Si₂CN₄ in Aea2, (001)-plane biaxial strain: +2.4%
functional: HSE06@PBE
calculated direct gap Eg,dir: 5.773 eV

Fe₂Pt₃Ni₃ in P4mm
functional: EAM (force field)
second-order elastic constant C44: 97.17 GPa
VRH Poisson's ratio: 0.370
longitudinal wave velocity of the polycrystalline aggregate: 4.164 km s⁻¹
aggregate shear-wave velocity VS: 1.890 km s⁻¹
elastic-constant Debye temperature TD: 275.5 K

Na2S in P63/mmc
functional: DFT (r2SCAN)
formation energy from the elements: -1.19 eV/atom
experimental value: Na2S (Fm-3m): formation enthalpy -364.8 kJ/mol, or -1.26 eV/atom (298 K)

LaCo₃B₄O₁₂ in R32, (0001)-plane biaxial strain: +3%
functional: LDA+U
electron band mass: 2.22 mₑ